First-principles data

- Al dangling bond (backed by three N) with added OH near the interface of Si3N4 on the polar faces of Al0.25Ga0.75N, 0.7 Å inside Al$_{0.25}$Ga$_{0.75}$N from interface 1, where its (0001) metal face meets Si$_{3}$N$_{4}$: HISS (remark: one site in one model; the site was built around H, so may be tight; a lower structure may be missing; its depth differs with its charge; not checked against measurements) ΔE$_{pass}$ vs. O$_{2}$ and H$_{2}$ molecules, Fermi level at the Al$_{0.25}$Ga$_{0.75}$N midgap (exothermic < 0) -3.97 eV, passivation energy ΔE$_{pass}$ with H$_{2}$O as precursor and 1/2 H$_{2}$ as by-product (negative = exothermic), E$_{F}$ at midgap of Al$_{0.25}$Ga$_{0.75}$N -1.21 eV